{"compound": "amorphous InGaZnO4", "system": "In atom (bonded to 4 O and 1 H; to 5 O without the defect; 2.01 Å from the defect) at an O vacancy holding one H (charge +1; as H on metal; the missing O was bonded to 1 In and 2 Zn; nearest metals Zn at 2.0 Å, In at 2.1 Å, Zn at 2.3 Å, Ga at 2.8 Å and Ga at 3.0 Å)", "method": "HSE06 on r²SCAN geometries", "remark": "such values missed their lab check, which had only other elements; a learned potential made the glass", "quadrupole coupling C_Q of ¹¹⁵In [MHz]": -182}
{"compound": "H/Si(001)-(2×1), H-covered everywhere but the reaction site", "system": "reaction SiH2Cl2(g) → SiH2Cl* + Cl* (dissociative adsorption; SiH2Cl goes to the As atom and Cl to the Si atom) at the two atoms of one dimer (bare Si and bare As), 2.36 nm² cell", "method": "transition-state theory on HSE06-D3(BJ)//r²SCAN+rVV10", "remark": "r2SCAN+rVV10 missed its lab check on barriers; a barrierless path may exist; a lower path may exist", "log10 of the rate constant of crossing the barrier in s⁻¹ (from the adsorbed state, 800 °C)": 9.1, "log10 of the rate constant of crossing the barrier in s⁻¹ (from the adsorbed state, 1000 °C)": 9.6}
{"compound": "clean α-Al2O3(0001)", "system": "F atom (bonded to Cl; F-Cl 1.65 Å) of intact adsorbed ClF3, coverage 0.73 per nm²", "method": "r²SCAN+rVV10", "remark": "at best metastable, as a reacted form is lower", "height above the adsorbate-free surface's top heavy atom [Å]": 2.8}
{"compound": "gas-phase dissociative ionization e⁻ + SeCl(NHMe) → SeCl⁺ + NHMe + 2 e⁻", "method": "ωB97M-V//ωB97X-D3(BJ)", "remark": "not checked against measurements", "thermochemical threshold energy at 0 K [eV]": 11.79}
{"compound": "gas-phase dissociative ionization e⁻ + CuH(vtms) → Cu(vtms)⁺ (rearranged) + H + 2 e⁻", "system": "vtms: vinyltrimethylsilane", "method": "ωB97M-V//ωB97X-D3(BJ)", "remark": "not checked against measurements", "thermochemical threshold energy at 0 K [eV]": 8.89}
{"compound": "beta-silicon carbide", "system": "Sn_C", "method": "DFT-HSE06", "distance from the Sn atom to its nearest neighbour, Si (charge +3) [Å]": 2.38, "displacement of the Sn atom from the lattice site (charge +3) [Å]": 0.01, "distance from the Sn atom to its nearest neighbour, Si (charge +2) [Å]": 2.32, "displacement of the Sn atom from the lattice site (charge +2) [Å]": 0.04, "distance from the Sn atom to its nearest neighbour, Si (charge +1) [Å]": 2.30, "displacement of the Sn atom from the lattice site (charge +1) [Å]": 0.05}
{"compound": "bare W(110)", "system": "reaction Hf(MeCp)2Me(OMe) → Hf(MeCp)2(OMe)* + Me* (Hf(MeCp)2Me(OMe) = methoxo(methyl)bis(methylcyclopentadienyl)hafnium) at a full inhibitor layer of acetylacetone (enol) (bound by Hacac → C5H7O2* + ½ H2; 2.7 per nm²), 1.48 nm² cell, gas at 10 Pa", "method": "transition-state theory on rev-vdW-DF2//r²SCAN+rVV10", "remark": "not checked against measurements; a higher saddle may lie on the way; from a constrained structure, not a true saddle; the inhibitors move aside, over an unknown barrier; with estimated vibrations", "log10 of the rate constant of the reaction from the adsorbed state in s⁻¹ (250 °C)": -15.9}
{"compound": "elementary step BH3* → BH2* + H* on Cl-covered Mo(110) with 5.3 preadsorbed Cl atoms per nm²", "system": "1.12 nm² cell", "method": "RPBE//rev-vdW-DF2", "remark": "any barrier to entering the layer is left out", "energy of the transition state relative to the gas-phase reactant [eV]": -1.54}
{"compound": "Re(0001) with 8.6 F per nm² on its terrace", "system": "etch step *ReF5 + *F → ReF6(g) (the Re is an adatom, and takes F from the terrace), 1.05 nm² cell", "method": "RPBE//r²SCAN+rVV10", "remark": "not checked against measurements; the open-shell product is less sure", "reaction energy (to the separated products) [eV]": 0.34, "desorption energy of the gaseous product [eV]": -1.02, "desorption energy of the gaseous product (from its lowest adsorbed form found) [eV]": -1.13}
{"compound": "w-AlN with 25% In on the cation sublattice, ordered as complete columns parallel to c", "system": "stress-free, Al36In12N48 cell, uniform polarization reversal through the layered hexagonal structure", "method": "r²SCAN+rVV10", "remark": "not checked against measurements", "switching barrier [meV per formula unit]": 359.2, "energy of the reversed state relative to the start, with the dopants left in place [meV per formula unit]": -0.1, "spontaneous polarization (half the charge switched along c) [μC/cm²]": 127.2}
{"compound": "tetragonal barium titanate", "space_group": "P4mm", "system": "Ru_Ba", "method": "DFT-HSE06", "remark": "the perfect host is probably unstable at 0 K", "distance from the Ru atom to its nearest neighbour, O (charge -1) [Å]": 2.02, "displacement of the Ru atom from the lattice site (charge -1) [Å]": 1.57, "distance from the Ru atom to its nearest neighbour, O (charge -2) [Å]": 2.08, "displacement of the Ru atom from the lattice site (charge -2) [Å]": 1.72}
{"compound": "a-In-Ga-O (cation ratio In:Ga = 1:2)", "system": "O atom (of a hydroxyl; neighbours Ga at 1.97 Å (which has 5 O), Ga at 1.99 Å (6 O); H at 0.970 Å; 0.97 Å from the defect) at interstitial H (charge +1; as a hydroxyl; nearest metals Ga at 2.5 Å, Ga at 2.5 Å, Ga at 2.7 Å, Ga at 3.3 Å and Ga at 3.5 Å)", "method": "r²SCAN ΔSCF", "remark": "a learned potential made the glass; without the cell's charged background, about 0.2 eV higher per unit of positive charge", "core-level O 1s binding-energy shift (relative to its element's mean in the defect-free film) [eV]": 1.61}
{"compound": "bare, unpassivated (001) surface of the C54 polymorph of TiSi2", "system": "surface Ti atom (bonded to 8 Si, and to 2 N of the adsorbate; 1.8 Å below the adsorbate-free surface's top heavy atom) beside intact adsorbed N2, coverage 0.64 per nm²", "method": "r²SCAN on r²SCAN+rVV10 geometries", "remark": "the thin slab distorts; the surface is metastable, as it has a lower form; a bond of the surface opens", "Bader charge of Ti (ground state) [e]": 1.37, "Bader charge of Ti (with the core hole, counting its charge) [e]": 0.96}
{"compound": "gaseous TiEt", "system": "name: ethyltitanium", "method": "r²SCAN-D4//ωB97X-D3(BJ)", "remark": "not checked against measurements", "vertical ionization energy [eV]": 6.48, "adiabatic ionization energy (the cation is rearranged) [eV]": 6.10, "vertical electron affinity [eV]": 0.51, "adiabatic electron affinity [eV]": 0.53, "anion vertical detachment energy [eV]": 0.55}
{"compound": "pentatungsten trisilicide (W5Si3)", "space_group": "I4/mcm", "system": "Si_W, the 4b W site", "method": "LAK + defect scattering theory", "remark": "not checked against measurements; spin-orbit coupling would change it", "residual resistivity in the dilute limit (averaged over directions) [μΩ cm per at.%]": 31.5}
{"compound": "the reaction Rh(EtCp)(cod)* → Rh(cyclo[C(CHCH3)CHCHCHCH])(cod)* + H* on Rh(111) precovered with 1.3 (EtCp) per nm²", "system": "1.57 nm² cell, cod: 1,5-cyclooctadiene", "method": "RPBE//rev-vdW-DF2", "energy of the transition state less that on the clean surface, both relative to the gas [eV]": 0.68}
{"compound": "the coincidence interface of Rh(111) with two sheets of graphene", "system": "matched at 13:16 surface cells, rotated by 13.9°, graphene strained by -1.6% and -1.6%", "method": "r²SCAN+rVV10", "remark": "the same calculation in r2SCAN missed its lab check; an idealized interface", "work of adhesion [J/m²]": 0.61}
{"compound": "H-capped germanium (100)-(2×1) surface, one H on each atom of the dimers", "system": "reaction Ge-H* + GeCl4 → Ge-Cl* + GeHCl3, 1.28 nm² cell, gas at 10 Pa", "method": "transition-state theory on HSE06-D3(BJ)//r²SCAN+rVV10", "remark": "r2SCAN+rVV10 missed its lab check on sticking probabilities; with estimated vibrations", "log10 of the net rate per site in s⁻¹, ignoring competing reactions (150 °C)": -8.1, "log10 of the net rate per site in s⁻¹, ignoring competing reactions (250 °C)": -6.4, "log10 of the net rate per site in s⁻¹, ignoring competing reactions (350 °C)": -5.3, "log10 of the net rate per site in s⁻¹, ignoring competing reactions (450 °C)": -4.4}
{"compound": "3-atom Mo cluster on TiN(111), with a full layer of O in the places of the next N, and H on one O in three", "system": "unreacted with the surface", "method": "RPBE", "remark": "the same calculation in r2SCAN+rVV10 missed its lab check; rests on an intact structure that is metastable against reacting with the surface; an idealized termination; the flat form isn't level", "energy of the heaped or upright form less the flat-lying form [eV]": 0.02}
{"compound": "free-standing rutile (P42/mnm) SnO2(110) slab with 5 cation layers", "system": "bare", "method": "r²SCAN+rVV10", "remark": "not checked against measurements; the k-mesh can miss a band edge", "ionisation energy (mean of both faces) [eV]": 7.69, "electron affinity (mean of both faces) [eV]": 6.37, "theoretical band gap (counting any surface states) [eV]": 1.32}
{"compound": "Hf0.5Zr0.5O2 (polar orthorhombic Pca2₁) doped with Gd on 6.25% of the cation sublattice and charge-balanced by vacancies on 1.56% of O sites", "system": "stress-free, one quasi-random Hf15Zr15Gd2O63 cell", "method": "r²SCAN+rVV10", "remark": "not checked against measurements", "mean optical permittivity": 4.84}
{"compound": "a-InGaZnO (In:Ga:Zn = 1:1:2)", "system": "In atom (bonded to 5 O; 3.54 Å from the defect) at an O vacancy holding one H (charge -1; as H on metal; the missing O was bonded to 1 In and 2 Zn; nearest metals Zn at 1.9 Å, Zn at 2.3 Å, Zn at 2.9 Å, In at 2.9 Å and Zn at 3.3 Å)", "method": "DFT-r2SCAN", "remark": "such values missed their lab check, which had only other elements; a learned potential made the glass; it may ionize in a larger cell; metals trap two of the electrons, and in HSE06 such forms are almost never as stable as charge +1; includes a lasting rearrangement of the glass", "quadrupole coupling C_Q of ¹¹⁵In [MHz]": -340, "field-gradient asymmetry η": 0.87}
{"compound": "anatase phase of GeO2", "system": "stress-free, space group I41/amd, the ideal anatase cell's axes a ≤ b", "method": "PBEsol on r²SCAN+rVV10 geometries", "remark": "not checked against measurements", "mean Born effective charge of Ge along a [e]": 4.23, "mean Born effective charge of Ge along b [e]": 4.23, "mean Born effective charge of Ge along c [e]": 3.95, "mean Born effective charge of O along a [e]": -2.12, "mean Born effective charge of O along b [e]": -2.12, "mean Born effective charge of O along c [e]": -1.98}
{"compound": "B2 YMg", "space_group": "Pm-3m", "system": "r2SCAN structure", "method": "r²SCAN + spin-orbit coupling", "ballistic conductance per area (across the (001) plane) [×10¹⁵ S/m²]": 0.608, "ballistic conductance per area (across the (110) plane) [×10¹⁵ S/m²]": 0.637, "ballistic conductance per area (across the (111) plane) [×10¹⁵ S/m²]": 0.600}